First-principles data

When BiRuTaO7 (P21) is calculated with r2SCAN+rVV10, the formation energy is -1.78 eV per atom.
We ran r2SCAN+rVV10 on LaNbF7 (P1) and found that its density is 5.10 g/cm³, its energy above competing phases is 26 meV/atom and its cohesive energy is 5.73 eV/atom.
When Fe2O2(OH) (P1) is calculated with r2SCAN+U+rVV10, the volume is 10.5 Å³ per atom.
When LiV6OF23 (Cm) is calculated with r2SCAN+U+rVV10, the density is 3.62 g/cm³ and the energy above competing phases is 48 meV/atom.
When the (112) surface of Mn4PtAl2B4O12 (I-42m) is calculated with r2SCAN+U, the surface energy is 1.10 J/m².
We ran r2SCAN+rVV10 on Sc2Te2S (P21/m) and found that its calculated band gap is 0.00 eV.
We ran r2SCAN+U on Ca5MgMn2As2F10 (R-3m) and found that its calculated least direct gap is 1.77 eV.
We ran r²SCAN on LiFeAlH6 (P312) and found that its magnetic moment is 0.00 μB per atom.
We ran r2SCAN+rVV10 on Cu2Sn3SiN4 (P3) and found that its density is 6.79 g/cm³, its energy above competing phases is 100 meV/atom and its cohesive energy is 4.50 eV/atom.
When the (103) facet of Cu2MgSiTe4 (I-42m) is calculated with r²SCAN, the surface energy is 0.42 J/m².
We ran r²SCAN on Mn2Fe2Co (I4/mmm) and found that its volume is 12.4 Å³ per atom.
We ran r2SCAN+U on Sr8Ti5Tc3O24 (Pmmm) and found that its largest atomic moment is 1.54 μB, its magnetisation is 0.00 T and its lead of parallel spins over the best other order is -97 meV per magnetic atom.
We ran r2SCAN+rVV10 on TlPbOI (C2/m) and found that its bulk modulus is 23 GPa.
When Cr2Mn4GeSiC2 (Amm2) is calculated with r2SCAN+DMFT at 600 K with a fixed double counting, the magnetic ions' share of the states at the poorer edge of the gap by DMFT, taken as 0 if there is no gap or a wide band sets it is 0.00 %.
When Y2Fe3RhGe4 (P-4m2) is calculated with r²SCAN, the magnetic moment is 0.88 μB per atom.
When VO2 (P42/m) is calculated with r2SCAN+U, the density is 4.65 g/cm³ and the energy above competing phases is 8 meV/atom. Measurements on VO2 (P21/c) find a density of 4.65 g/cm³.
When SrSn2Sb2As2 (R-3m) is calculated with r²SCAN, the shear modulus is 31 GPa and the Young's modulus is 75 GPa.
We ran r²SCAN on Ga3Ge2 (P2221) and found that its magnetic moment is 0.00 μB per atom.
When Ni2HfO4 (P4/nmm) is calculated with r2SCAN+U, the formation energy is -2.13 eV per atom.
When Mn2HfSe4 (P21/m) is calculated with r2SCAN+rVV10, the magnetic moment is 0.00 μB per atom.
We ran r²SCAN on Ag5H2F12 (P21/c) and found that its volume is 12.7 Å³ per atom.
We ran r2SCAN+rVV10 on Ni2MoS5 (P3m1) and found that its density is 4.79 g/cm³, its energy above competing phases is 88 meV/atom, its cohesive energy is 4.49 eV/atom and its states at Fermi level is 0.32 per eV per atom.
When Cu2ZrO4 (I41/a) is calculated with r2SCAN+rVV10, the magnetic moment is 0.00 μB per atom.
When Cr8FeSi3 (P42/mmc) is calculated with r²SCAN, the formation energy is -0.12 eV per atom.
We ran r2SCAN+DMFT at 600 K with a fixed double counting, paramagnetic on Nb2Fe3Zn (P63/mmc) (double counting: fixed, bands: r2scan, kelvin: 600) and found that its paramagnet's gap by DMFT is 0.0 eV, its paramagnet's largest lasting local moment along one axis by DMFT is 1.00 μB and its largest instantaneous local moment along one axis by DMFT is 1.99 μB.
When Cu4GeO6 (C222) is calculated with r2SCAN+U+rVV10, the largest atomic moment is 0.66 μB, the magnetisation is 0.00 T and the lead of parallel spins over the best other order is -25.2 meV per magnetic atom.
When Ni2ZrO4 (P4/mmm) is calculated with r2SCAN+U, the magnetic moment is 0.00 μB per atom.
When LiAlH4 (P21/c) is calculated with r²SCAN, the magnetic moment is 0.00 μB per atom.
We ran r²SCAN on La3AgO5 (P3m1) and found that its magnetic moment is 0.01 μB per atom.
When Ca2Si (P4/n) is calculated with HSE06, the calculated least direct gap is 1.01 eV. In the lab, Ca2Si (Pnma) shows a band gap of 0.9 eV (298 K).
When Fe3O4 (C2/m) is calculated with r2SCAN+U, the largest atomic moment is 3.98 μB, the magnetisation is 0.08 T and the lead of parallel spins over the best other order is -166 meV per magnetic atom. In experiments on Fe3O4 (Fd-3m), the ordered moment is 3.6 μB (single crystal, for Fe, 298 K, B (octahedral) site, possibly 1.2% Ti, room temperature uncertain) and the saturation magnetisation is 0.603 T (bulk value).
When Zr2TaFe6 (P-3m1) is calculated with GGA-PBEsol, the volume is 13.4 Å³ per atom.